Computed values

alpha-Al2O3 in R-3c, Cl on O's site next to interstitial H, charge +1, spin 1/2, about C1 symmetry, nucleus: Cl with 4 Al at 2.14 to 2.26 Å, part of the defect, 3.64 Å from the atom with the most spin by r2SCAN on HSE06 geometries (remark: this charge is never the stable one) → eQV_zz/h for ³⁵Cl 13.3 MHz, atomic spin population (Voronoi partitioning) 0.000 electrons
clean 2×1-reconstructed Si(001) surface, band of the umbrella of CH3 bonded to Si (one mode per cell) at the reacting site after the step SiH3CH3(g) → SiH2CH3* + H* (at neighbouring atoms of two dimers in one row (bare Ge and bare Ge)), 2.4 nm² per periodic cell by DFT-PBEsol (remark: not checked against measurements; the product may have lower forms; rough, from few k-points) → total in-plane IR intensity per cell (both components added) 29 km/mol
InAs (F-43m) with 6.25% of the As atoms replaced by Te (1.1×10²¹ cm⁻³), non-SOC calculation, ordered array of charge-neutral dopants, undoped r2SCAN+rVV10 cell parameters by LAK on r2SCAN geometries (remark: not checked against measurements; the sampled k-points may miss some valleys) → electron Fermi energy referenced to the conduction band edge 1.285 eV
otherwise H-covered Ge(001)-2×1, reaction Cl* + H* → HCl(g) (recombinative desorption; both atoms leave one Ge atom) with both atoms from the first of two neighbouring top atoms that aren't dimerised (GeH-Cl and SnH-H), 2.56 nm² cell by r2SCAN+rVV10 (remark: not checked against measurements) → energy of reaction to the separated products 1.24 eV, reaction energy ΔE before by-product desorption, products adsorbed 1.04 eV, energy of desorption of the gaseous product 0.21 eV
β-Si3N4, Au substituting for Si (AuSi), spin state with total moment 2 μB for defect charge +1 and 1 μB for defect charge 0 by DD-r2SCAN (remark: the spin is unsure; such barriers missed their lab check, and real ones can be far lower) → hole capture barrier Eb (classical, CCD, initial charge state q = 0) 0.04 eV, non-radiative hole-capture barrier by Marcus theory, starting from charge state 0 0.02 eV
disordered RuO2/Ru(0001) with 3.8 OH nm⁻², a stand-in for ruthenium's native oxide, inhibitor layer of butanethiol (bound by BuSH + OH* → C4H9S* + H2O), in-plane cell area 1.57 nm² by rev-vdW-DF2//r2SCAN+rVV10 (remark: r2SCAN+rVV10 missed its lab check on layers' densities and losses; its electronic state is in doubt; one patch of a glass that a learned potential made; sensitive to the site) → coverage at saturation, defined by site exhaustion or by further molecules gaining over 1.0 eV less than the first 3.8 molecules per nm²
reaction Ni(tmeda)(C2H5)Cl* + H* → Ni(tmeda)Cl* + C2H6* on Al/Ni-terminated NiAl(110), tmeda: tetramethylethylenediamine by rev-vdW-DF2 (remark: further bonds break past the saddle) → stretched Ni-C bond length in the TS geometry (bond breaking) 2.02 Å, C-H bond length in the transition state (forming bond) 1.60 Å, magnitude of the imaginary vibrational wavenumber at the saddle point, slab kept rigid 774 cm^-1, net Bader charge of the adsorbate at the transition state -0.16 e, ZPE difference between transition state and initial state -0.04 eV
Σ9 (221)[1-10] symmetric tilt grain boundary in bcc Ta by RPBE (remark: not checked against measurements; the work of separation may be too high; may not be converged; may depend on the cell's size) → separation work 3.78 J m⁻²